First-principles data

compound  symmetry  theory  result
rhombohedral K2LiAlH6  R-3m  r2SCAN  effective hole mass parallel to the ab plane 0.88 m₀; m_h* along c 0.70 m₀
orthorhombic SrTe2F11  Ibam  r2SCAN  m_h* along b 3.1 m₀; m_h* (∥ a) 4.2 m₀
triclinic C14H16N2O5S  P-1  r²SCAN+rVV10  m_h* (∥ a) 0.68 m₀
AgCdBr3  P21/m  r²SCAN+rVV10  hole effective mass at 6 degrees from the direction perpendicular to the ab plane 2.8 m₀; hole effective mass at 6 degrees from the crystallographic a direction 5.5 m₀; m_h* along b 6.0 m₀